| crystal | symmetry | system | method | phonon-limited resistivity at 77 K from the Ziman formula (r2SCAN, including any spin-orbit correction) [μΩ cm] |
|---|---|---|---|---|
| Lu4SiSe3 | I4/mmm | spin-orbit: if heavy | the Boltzmann equation for a metal (r²SCAN, scaled by Ziman's formula, with PBEsol's spin-orbit correction) | 3.94 |
| Ti2TaVC4 | I-4m2 | spin-orbit: if heavy | the Boltzmann equation for a metal (r²SCAN, scaled by Ziman's formula, with PBEsol's spin-orbit correction) | 7.06 |
| Ge3Te4 | R-3m | spin-orbit: if heavy | the Boltzmann equation for a metal (r²SCAN, scaled by Ziman's formula, with PBEsol's spin-orbit correction) | 16.85 |
| RhSn | Pnma | - | the Boltzmann equation for a metal (r²SCAN, scaled by Ziman's formula, with PBEsol's spin-orbit correction) | 3.42 |